| Crystal | Space group | Case | Theory | Remark | Result |
|---|---|---|---|---|---|
| BeLiP | P4/nmm, #129 | P interstitial, at the defect's most favorable μ limit | r2SCAN with HSE06 band edges | - | midgap formation energy 3.34 eV |
| (001) MoPrO₄Br surface | P1̄, #2 | Br-terminated, with O beneath | r2SCAN | - | outward relaxation of surface Br atoms relative to the slab center -0.23 Å |
| Mn₃CuBr₈ | C2/m, #12 | - | r2SCAN+U+rVV10 | - | geometric thickness of one layer (without vdW radii) 3.08 Å; lattice strain on going from bulk to free-standing monolayer 0.0 %; center-to-center distance between adjacent layers in the bulk 6.22 Å; shortest interlayer contact distance d_min 3.82 Å |
| ε-bismuth trioxide | Pccn, #56 | S on the O site, Wyck. 8e, frac. coords [0.13, 0.06, 0.83] | r2SCAN with HSE06 band edges | - | ZPL position for electron capture by a center of charge +3 2.57 eV; reorganization energy for electron capture by the q = +3 defect 0.95 eV; average phonon energy for electron capture in charge state +3 41 meV; lower bound on the Huang–Rhys factor S for electron capture in charge state +3 23.0; classical nonradiative multiphonon (NMP) barrier for electron capture in charge state +3 0.70 eV; emission peak energy for radiative electron capture in charge state +3 1.62 eV |
| Al₂CaSiO₆ | Cc, #9 | Si antisite on the Al site, Wyckoff position 4a at (0.3, 0.4, 0.97), chemical potentials most favourable to the defect | r2SCAN with HSE06 band edges | - | energy of formation for net charge +1 with the electron chemical potential at the VBM -4.67 eV; energy of formation for net charge -1 with the electron chemical potential at the VBM 6.74 eV |
| tetragonal strontium titanium oxide | - | interstitial Cl diffusion, q=+1 | r2SCAN | this method missed its lab check | barrier to long-range migration in 3D 1.47 eV |
| zinc-blende magnesium selenide | - | N on the Se site | r2SCAN+rVV10 with HSE06 band edges | further charges may be stable | full width at half maximum of the emission band at 300 K for electron capture at charge 0 0.47 eV |
| (100) CdCu₄Yb surface | F4̄3m, #216 | terminated by a half-occupied layer of Cd, with 2 Cu beneath | r2SCAN | - | workfunction 4.13 eV |